Relaxed structures from a DFT study of the reaction SiH3Cl* → SiH3* + Cl* on Si-terminated IrSi(011) (axes b < a < c) precovered with 5.1 F per nm²

They can include metastable forms and reference structures, such as a clean host or a free molecule. Learned potentials proposed many of the starting structures, and made any amorphous part.

A slab (F8Ir48Si48), relaxed in rev-vdW-DF2 with the first 48 atoms held:
104
Lattice="13.176 0 0 -5.5698 11.9409 0 0 0 25" pbc="T T F"
Si 6.923 2.416 6
Si -0.296 2.818 6
Si 2.237 5.401 6
Si 8.194 5.803 6
Si -2.449 8.386 6
Si 3.507 8.788 6
Si 6.04 11.371 6
Si -1.179 11.774 6
Ir 0.398 0.6 6.788
Ir 4.62 2.107 6.788
Ir 8.888 3.585 6.788
Ir -0.066 5.092 6.788
Ir 4.201 6.571 6.788
Ir 8.423 8.078 6.788
Ir -0.485 9.556 6.788
Ir 3.737 11.063 6.788
Ir 6.696 0.194 7.05
Ir 10.963 1.672 7.05
Ir 2.009 3.179 7.05
Ir 6.277 4.657 7.05
Ir -2.677 6.164 7.05
Ir 1.59 7.643 7.05
Ir 5.812 9.15 7.05
Ir -3.096 10.628 7.05
Si 2.703 0.961 7.837
Si 8.66 1.364 7.837
Si 11.193 3.947 7.837
Si 3.973 4.349 7.837
Si 6.506 6.932 7.837
Si -0.713 7.334 7.837
Si 1.82 9.917 7.837
Si 7.777 10.319 7.837
Si 12.434 0.724 8.916
Si 5.215 1.126 8.916
Si 7.747 3.709 8.916
Si 0.528 4.111 8.916
Si 3.061 6.694 8.916
Si 9.018 7.096 8.916
Si -1.625 9.68 8.916
Si 4.331 10.082 8.916
Ir 10.131 0.415 9.704
Ir 1.222 1.894 9.704
Ir 5.444 3.401 9.704
Ir 9.712 4.879 9.704
Ir 0.758 6.386 9.704
Ir 5.025 7.864 9.704
Ir -3.929 9.371 9.704
Ir 0.339 10.849 9.704
Ir 7.507 1.501 9.88
Ir -1.371 2.96 9.88
Ir 2.821 4.487 9.88
Ir 7.118 5.945 9.881
Ir -1.866 7.472 9.88
Ir 2.432 8.93 9.88
Ir 6.624 10.457 9.88
Ir -2.255 11.916 9.88
Si 3.505 2.268 10.703
Si 9.505 2.643 10.704
Si -1.181 5.253 10.704
Si 4.819 5.628 10.706
Si 7.308 8.239 10.704
Si 0.132 8.613 10.705
Si 2.622 11.224 10.704
Si -4.555 11.598 10.704
Si 0.13 2.094 11.93
Si 6.086 2.497 11.931
Si 8.62 5.079 11.931
Si 1.4 5.482 11.931
Si 3.933 8.064 11.931
Si -3.286 8.467 11.931
Si -0.754 11.049 11.93
Si 5.203 11.452 11.931
Ir 6.853 0.266 12.485
Ir 10.961 1.847 12.486
Ir 2.167 3.252 12.484
Ir 6.275 4.832 12.49
Ir -2.519 6.237 12.486
Ir 1.588 7.817 12.488
Ir 5.97 9.222 12.485
Ir -3.098 10.802 12.487
Ir 4.164 1.314 12.715
Ir 8.36 2.837 12.716
Ir -0.523 4.299 12.717
Ir 3.674 5.822 12.718
Ir 7.967 7.284 12.716
Ir -1.012 8.807 12.718
Ir 3.28 10.27 12.716
Ir 7.477 11.793 12.717
Si 9.053 0.62 13.588
Si 1.862 1.005 13.588
Si 4.367 3.605 13.589
Si 10.351 3.99 13.588
Si -0.319 6.59 13.589
Si 5.664 6.976 13.589
Si 8.17 9.576 13.588
Si 0.978 9.962 13.588
F 9.216 0.594 15.184
F 1.77 1.143 15.184
F 4.528 3.577 15.185
F 10.258 4.127 15.185
F -0.156 6.564 15.185
F 5.572 7.114 15.186
F 8.333 9.55 15.185
F 0.886 10.099 15.185
